| Formula | Space group | Method | Result |
|---|---|---|---|
| PaNS | P4/nmm | r²SCAN | calculated direct band gap 0.24 eV |
| B2P6S12 | P-1 | r2SCAN+D4 | total magnetic moment per atom 0.00 μB per atom |
| caesium hexafluoronickelate(IV) | Fm-3m | r2SCAN+U | total magnetic moment per atom 0.00 μB per atom |
| V5B4S4 | Imm2 | GGA-PBE | formation energy -0.82 eV per atom |
| Ir3LuGe2 | P6/mmm | GGA-PBE | total magnetic moment per atom 0.00 μB per atom |
| manganese distannide | I4/mcm | r²SCAN | total magnetic moment per atom 0.00 μB per atom |
| K2NiAs2 | Cmcm | r²SCAN | largest site-resolved magnetic moment 0.48 μB; volume magnetization μ0M 0.00 T; magnitude of the spin polarization at the Fermi level 0.0 %; energy of the lowest non-ferromagnetic order relative to the ferromagnetic state -17 meV per magnetic atom |
| CoOsBe | Imma | r²SCAN | total magnetic moment per atom 0.00 μB per atom |